Calculations on interstitial-type O defect near the interface of an orthorhombic HfO$_2$(100) layer on non-crystalline SiO$_2$ (6.2 Å into the amorphous SiO2 from interface 2, bonded to 2 Si at charge 0, bonded to 2 Si at charge -2) with HSE06 hybrid DFT (remark: one site in one model; a metastable level; the defect moves or rebonds away from this site; its depth differs with its charge; this method missed its lab check) yield a transition level above valence band of orthorhombic HfO2 (0/-1) of 3.20 eV, a transition level below conduction band of orthorhombic HfO2 (0/-1) of 2.83 eV, a transition level above valence band of amorphous SiO2 (0/-1) of 3.72 eV, a transition level below conduction band of amorphous SiO2 (0/-1) of 3.75 eV, a transition level above valence band of orthorhombic HfO2 (-1/-2) of 2.54 eV and a transition level below conduction band of orthorhombic HfO2 (-1/-2) of 3.49 eV.